* Rb2S3 [Cmc21], (100) surface, 3.8 Å film: GGA-PBE mean nearest-neighbor separation 2.521 Å, vertical distance between the film's topmost and bottommost nuclei 3.374 Å, minimum nearest-neighbour distance 2.089 Å
* MnP-type TeZr(100), 7.4 Å thick film: GGA-PBE mean nearest-neighbor separation 2.846 Å, vertical distance between the film's topmost and bottommost nuclei 7.830 Å, minimum nearest-neighbour distance 2.818 Å